Simulation summary

BaCaScNbO6 (R3), on the lattice of BaSrScNbO6 by revTPSS (remark: doubtful) => hole eff. mass (directional harmonic avg.) 3.192 m₀